Calculated properties

crystal & symmetry & theory & result \\
\hline
YMgAl & P$\bar{6}$2m, no. 189 & r2SCAN & formation energy -0.4 eV/atom \\
Cs$_{2}$Ca$_{2}$BiSb & P4mm, no. 99 & r2SCAN+rVV10 & shear modulus 9 GPa; Young's modulus 23 GPa \\
Na$_{3}$Li$_{4}$SrAg$_{2}$Mg$_{2}$Te$_{8}$ & C2/m, no. 12 & r2SCAN & magnetic moment 0.0 μB/atom \\
GeSi$_{7}$ & I$\bar{4}$2m, no. 121 & HSE06 & theoretical least direct gap 1.23 eV; theoretical band gap with spin-orbit coupling 1.02 eV \\
Li2MgSiTe4 & I-4 & r2SCAN+rVV10 & bulk modulus 29 GPa \\
HfZrO4 & P21/c & r2SCAN & density 8.27 g/cm³; energy above competing phases 15 meV/atom; cohesive energy 7.66 eV/atom \\
RbNa$_{2}$In(PO$_{4}$)$_{2}$ & P$\bar{3}$, no. 147 & G0W0 from r2SCAN & theoretical band gap by G0W0 7.28 eV \\
Be2GeSiN4 & I-4 & DD-r2SCANH with spin-orbit coupling & theoretical band gap 5.6 eV \\